When ordered Ta2.5Nb0.5C2 (space group C2/m) is calculated with r2SCAN meta-GGA, the D(EF) with spin-orbit interaction is 0.24 per eV per atom and the atomisation energy per atom including spin-orbit effects is 8.06 eV atom⁻¹.
When Y6CmO12 (space group R-3) is calculated with r2SCAN shifted to the HSE06 gap, the theoretical blueshift of the absorption onset from the bandgap is 0.11 eV, the optical absorption edge at 10 μm⁻¹ (direct transitions only) is 2.56 eV, the α_dir(589 nm) is 2.0 per μm and the theoretical maximum power conversion efficiency of a 0.5 μm thick solar cell from direct absorption is 22.0 %.
We ran r2SCAN meta-GGA on Ba2BiIn3Pt4 (space group P-4m2) and found that its electric field gradient Vzz at Ba is -1.11 ×10²¹ V/m², its η of the EFG at Ba is 0.44, its absolute value of the nuclear quadrupole coupling constant of barium is 6.32 MHz, its highest zero-field quadrupole resonance frequency of the Ba nuclei is 3.26 MHz, its electric field gradient Vzz at Bi is -22.3 ×10²¹ V/m² and its η of the EFG at Bi is 0.00.
We ran r2SCAN+rVV10 on Bi3Ca2In4 (space group C2/m) and found that its formation enthalpy is -0.36 eV atom⁻¹.
We ran r2SCAN meta-GGA on Pd2AgSn (space group Fm-3m) and found that its formation enthalpy is -0.38 eV atom⁻¹.
When Cl5CoCuK (space group C2/c) is calculated with r2SCAN+U+rVV10, the 3p orbital population per K atom (occupied states) is 6.0, the occupied K 3p band centre relative to the VBM is -11.77 eV, the 3d orbital population per Cu atom (occupied states) is 9.4, the occupied Cu 3d band centre relative to the VBM is -2.15 eV, the 3d orbital population per Co atom (occupied states) is 7.2 and the occupied Co 3d band centre relative to the VBM is -3.06 eV.
When CrFSb2 (space group I4/mmm) is calculated with r2SCAN meta-GGA, the unscreened free-electron (Drude) plasma energy is 3.50 eV, the minimum principal-axis bare plasma energy ħω_p,min is 2.78 eV, the energy of the lowest plasmon mode is 15.18 eV, the localised surface plasmon Q factor (−ε1/ε2) for 633 nm light is 0.08, the solar absorptance of an opaque sample is 40 % and the visible light transmittance of a 10 nm film is 21 %.
When CsO18P6VZn (space group P1) is calculated with r2SCAN+U, the μ0M is 0.058 T.
We ran r2SCAN meta-GGA on MoNiPt (space group Imm2) and found that its 4d-projected local density of states at the Fermi level per eV per molybdenum atom is 0.90, its 3d-projected local density of states at the Fermi level per eV per nickel atom is 0.56 and its 5d-projected local density of states at the Fermi level per eV per platinum atom is 0.30.
When LaNiSi2Tc (space group I-4m2) is calculated with r2SCAN meta-GGA, the formation enthalpy is -0.73 eV atom⁻¹.
When MnNiO12V4 (space group C2) is calculated with r2SCAN+U, the cell volume per atom is 13.6 Å³ per atom.
We ran r2SCAN meta-GGA on MnN4SrY2 (space group Cmcm) and found that its mean Bader atomic volume of strontium is 17.9 Å3, its mean Bader atomic volume of yttrium is 13.0 Å3, its mean Bader atomic volume of manganese is 9.0 Å3 and its mean Bader atomic volume of nitrogen is 16.3 Å3.